Crystal  System  Method  Remark  Result
clean RuAl(110)  surface Ru atom (bonded to 6 Al and 4 Ru, and to C of the adsorbate; 0.1 Å above the adsorbate-free surface's top heavy atom; one of 2 alike) beside intact adsorbed CF, at a coverage of 1.00/nm²  PBEsol ΔSCF on r2SCAN+rVV10 geometries  its lab check passed, but had no case like this; at best metastable, as a reacted form is lower  ΔBE(Ru 3d5/2) vs. the substrate peak 0.41 eV
amorphous Al2O3 with 7.2 OH per nm²  Ru atom (bonded to 8 C) of intact adsorbed RuCpEt(CO)2, coverage 0.90 per nm²  r2SCAN ΔSCF on r2SCAN+rVV10 geometries  not checked against measurements; one small patch, and a learned potential made the glass; the surface is metastable, as it has a lower form; less sure for a transition metal in a compound  core-level Ru 3d5/2 binding-energy shift (relative to Ru bonded to 8 C in gaseous RuCpEt(CO)2) -0.03 eV; initial-state part of the Ru 3d5/2 shift (relative to Ru bonded to 8 C in gaseous RuCpEt(CO)2) 0.76 eV; final-state (screening) part of the Ru 3d5/2 shift (relative to Ru bonded to 8 C in gaseous RuCpEt(CO)2) -0.79 eV
clean (111) surface of rhodium  Ru atom (bonded to 4 O, and to Rh of the surface) of intact adsorbed RuO4, at a coverage of 1.01/nm²  PBEsol ΔSCF on r2SCAN+rVV10 geometries  not checked against measurements; partly dissociated, with a bond stretched by over 18%; at best metastable, as a reacted form is lower; less sure for a transition metal in a compound  XPS chemical shift of Ru 3d5/2 vs. Ru bonded to 4 O in RuO4(g) (adsorbate-free surface work function added) -8.01 eV
gaseous tricarbonyl(1,3-cyclohexadiene)ruthenium (Ru(chd)(CO)3)  Ru atom (bonded to 7 C), gas phase, single molecule  PBEsol ΔSCF on r2SCAN+rVV10 geometries  its lab check passed, but lacked some of these elements; less sure for a transition metal in a compound  core-level Ru 3d5/2 binding-energy shift (relative to Ru bonded to 10 C in gaseous RuCp2) 1.52 eV
bare Ir(111)  Ru atom (bonded to 4 O, and to Ir of the surface) of intact adsorbed RuO4, coverage 0.98 per nm²  RPBE ΔSCF on r2SCAN+rVV10 geometries  not checked against measurements; at best metastable, as a reacted form is lower; less sure for a transition metal in a compound  XPS chemical shift of Ru 3d5/2 vs. Ru bonded to 4 O in RuO4(g) (adsorbate-free surface work function added) -7.42 eV
Mo(110), with half a layer of O in threefold hollows (2×1)  Ru atom (in O4Ru; bonded to 4 O, and to 2 Mo of the surface) of reacted RuO4 (split into O3Ru (on Mo) and O (on Mo)), coverage 0.89 per nm²  PBEsol ΔSCF on r2SCAN+rVV10 geometries  not checked against measurements; other products may be lower; less sure for a transition metal in a compound  XPS chemical shift of Ru 3d5/2 vs. Ru bonded to 4 O in RuO4(g) (adsorbate-free surface work function added) -8.86 eV
clean (0001) surface of ruthenium  Ru atom (in C10H9Ru; bonded to 10 C) of the adsorbed product of the step RuCp2 → C10H9Ru* + H* (RuCp2 dissociates at a C-H bond of a ring), at a coverage of 0.99/nm²  PBEsol ΔSCF on r2SCAN+rVV10 geometries  not checked against measurements; the product may have lower forms; less sure for a transition metal in a compound  core-level Ru 3d5/2 binding-energy shift (relative to Ru bonded to 10 C in gaseous RuCp2, after adding the adsorbate-free surface's work function) -0.44 eV
clean (110) surface of tantalum  Ru atom (in C8H10O2Ru; bonded to 6 C, and to Ta of the surface) of the adsorbed product of the step Ru(dmbd)(CO)3 → Ru(dmbd)(CO)2* + CO* (dmbd = 2,3-dimethylbutadiene), at a coverage of 0.81/nm²  PBEsol ΔSCF on r2SCAN+rVV10 geometries  not checked against measurements; the product may have lower forms; less sure for a transition metal in a compound  core-level Ru 3d5/2 binding-energy shift (relative to Ru bonded to 7 C in gaseous Ru(dmbd)(CO)3, after adding the adsorbate-free surface's work function) -2.16 eV
hydroxylated monoclinic HfO2(-111) surface (2.3 terminal OH/nm², 2.3 bridging OH/nm²)  Ru atom (in C7H9Ru; bonded to 5 C, and to 3 O and Hf of the surface) of the adsorbed product of the step O-H* + Ru(EtCp)(dmpd) → O-Ru(EtCp)* + Hdmpd (dmpd = 2,4-dimethylpentadienyl), at a coverage of 0.76/nm²  r2SCAN ΔSCF on r2SCAN+rVV10 geometries  not checked against measurements; the product may have lower forms; less sure for a transition metal in a compound  core-level Ru 3d5/2 binding-energy shift (relative to Ru bonded to 10 C in gaseous Ru(EtCp)(dmpd)) 0.22 eV; initial-state part of the Ru 3d5/2 shift (relative to Ru bonded to 10 C in gaseous Ru(EtCp)(dmpd)) 0.97 eV; final-state (screening) part of the Ru 3d5/2 shift (relative to Ru bonded to 10 C in gaseous Ru(EtCp)(dmpd)) -0.75 eV